zinc-blende BeSe (F-43m), As on Se's site by r²SCAN+rVV10, against HSE06's band edges => defect's deepest level, from the nearer band edge 1.16 eV, defect's acceptor level, above the valence-band top 1.16 eV, defect's classical barrier to capture 1.93 eV, peak energy of the acceptor's emission 1.86 eV
Ca3Sn2As2Se2 (P-3m1) by r²SCAN+rVV10 => density 4.75 g/cm³, energy above competing phases 1 meV/atom, cohesive energy 4.18 eV/atom
ThNi₅ (P6/mmm, no. 191), (112̄1)-oriented surface by r2SCAN => surface energy 2.08 J/m2
TiSnB₂O₃N₂ (P312, no. 149) by r2SCAN => volume 14.9 Å³/atom